| formula | space group | case | theory | remark | result |
|---|---|---|---|---|---|
| PtCd₇ | #225 | - | SevenNet-l3i5 (machine-learned potential) | - | Hill shear modulus 6.39 GPa; Young's modulus (Voigt–Reuss–Hill average) 18.64 GPa; elastic tensor component C11 88.62 GPa; elastic tensor component C12 69.71 GPa; elastic tensor component C44 4.89 GPa; νH 0.459 |
| LaYAl₂O₆ | #44 | +0.8% uniaxial strain along [100] | r²SCAN | doubtful | directional harmonic mean hole mass ⟨1/mh*⟩⁻¹ 1.647 m_0 |
| AuZn5 | Cmmm | - | OFR2 | - | 589 nm reflectivity 84.39 %; index of refraction at 589 nm 1.304; k at 589 nm 5.302; index of refraction at 193 nm 0.656; k at 193 nm 1.751 |
| MgCd₂Zn₄Te₇ | #160 | +0.75% biaxial strain in the (0001) plane | MACE-MPA-0 (machine-learned potential) | - | volume per atom 33 Å³ per atom |
| In₃BP₄ | #44 | - | GGA-PBEsol | - | formation energy from the elements 0.2 eV atom⁻¹ |
| W2Mo5Co | Pmmm | - | PET-OMat-S (machine-learned potential) | - | volume per atom 15 Å³ per atom |
| Fe₂Pt | #164 | - | GGA-PBEsol | - | lattice constant a 4.174 Å; c lattice constant 5.134 Å; mass per unit volume 13.15 g/cm3; average nearest-neighbor distance 2.521 Å; shortest Fe nearest-neighbour distance 2.513 Å; d_max from Fe to its first coordination shell 3.008 Å |
| Sc2NiGa2 | Amm2 | - | r²SCAN | - | volume per atom 17 Å³ per atom |
| Mg₂Zn₂CdSe₄Te | #8 | R3m order with 40% unlike pairs | HSE | - | calculated electronic band gap 1.5 eV |
| La₃ZnO | #221 | - | AM05+U | - | calculated electronic band gap 0.0 eV |
| C₁₄H₁₆Cu₂N₈S₄ | #2 | at 2 GPa | PBEsol+DMFT | doubtful: the differences between the cells may be largely numerical noise or rounding | quasiparticle mass enhancement factor m*/mb 1.058 |
| MnAu₉Cu₂ | #123 | - | OFR2 | - | density of states within about 0.4 eV of the Fermi energy 0.346 states/eV per atom; spin polarisation of the electronic states near the Fermi level -22.88 %; maximum local spin moment 4.148 μ_B |
| MgZnSe₂ | #160 | - | GGA-PBEsol | - | elastic Debye temperature θD 249.2 K |
| BiCrI₆ | #5 | - | DD-RSH-CAM | - | maximum local spin moment 3.345 μ_B |
| BaPdGa₆ | #123 | +2% biaxial strain in the (001) plane, other dimensions held | GGA-PBEsol | doubtful | density of states within about 0.2 eV of the Fermi energy 0.368 states/eV per atom |
| InGa₃P₂As₂ | #156 | - | r2SCAN+D3(BJ) | - | volume per atom 23 Å³ per atom |
| MnFeZn₂ | #139 | at 3 GPa | OFR2 | - | density of states within about 0.2 eV of the Fermi energy 0.627 states/eV per atom; ⟨vF⟩ 4.220 10⁵ m/s; spin polarisation of the electronic states near the Fermi level -44.57 %; maximum local spin moment 3.214 μ_B |
| La₂YIn₃S₆ | #12 | +1.5% biaxial strain in the (010) plane | HSE | - | volume per atom 28 Å³ per atom |
| C₉H₄ClN₃S₂ | #14 | - | r2SCAN+D3(BJ) | - | formation energy from the elements 0.1 eV atom⁻¹ |
| Si₄AsN₃O₂ | #1 | P1 order with 46% unlike pairs | HSE | - | mass per unit volume 3.224 g/cm3; average nearest-neighbor distance 1.729 Å |
| Mo2Cu3Ni3 | P-6m2 | - | GGA-PBEsol | - | formation energy from the elements 0.2 eV atom⁻¹ |
| Co₈Ag | #139 | - | r²SCAN | - | total magnetic moment per atom 1.6 Bohr magnetons per atom |
| PdIrNi2Ge2 | P-6m2 | - | PET-OMat-S (machine-learned potential) | without LO-TO splitting | highest optical phonon frequency at Γ 248 cm^-1 |
| Ti₈Co₆PdPt | #10 | - | SevenNet-l3i5 (machine-learned potential) | - | bulk modulus K 151 GPa |
| SrCa₂MoN₄ | #31 | - | vdW-DF-cx | - | volume per atom 17 Å³ per atom |
| AgF₂ | #71 | +3% biaxial strain in the (010) plane | r2SCAN+D3(BJ) | - | density of states within about 0.2 eV of the Fermi energy 0.530 states/eV per atom; ⟨vF⟩ 2.259 10⁵ m/s; strain energy Es 9.524 meV atom⁻¹; average in-plane stress (tensile positive) 3.713 GPa |
| Cu₂SnSb | #38 | - | mBEEF | doubtful: it includes the strain energy of another functional's geometry | formation energy from the elements 0.0 eV atom⁻¹ |
| Rh₄CuNiAl₆ | #12 | - | r²SCAN | - | formation energy from the elements -0.9 eV atom⁻¹ |
| CoNi2CuSn4 | P3m1 | - | MVS | - | calculated electronic band gap 0.0 eV |
| TiSiGe | #43 | - | optB88-vdW | - | density of states within about 0.2 eV of the Fermi energy 0.376 states/eV per atom |
| Hf3Ga5 | Pmmm | - | SevenNet-l3i5 (machine-learned potential) | - | volume per atom 18 Å³ per atom |
| Ti₂Mn₂Ir₂GaAl | #115 | - | GGA-PBEsol | without LO-TO splitting | highest optical phonon frequency at Γ 347 cm^-1 |